Simulation summary

TaCuGe [Pnma], (001)-oriented surface, 14.7 Å slab; r2SCAN+SOC; mean density of states in a window of roughly ±0.2 eV centred on EF: 0.379 states/eV per atom
FeCo3Ni8 [P-31m], (10-10)-oriented surface, 3.7 Å slab; DFT-LDA; mean density of states in a window of roughly ±0.2 eV centred on EF: 1.632 states/eV per atom; degree of spin polarisation around EF: -79.12 %; largest local spin magnetic moment μ_spin: 2.641 Bohr magnetons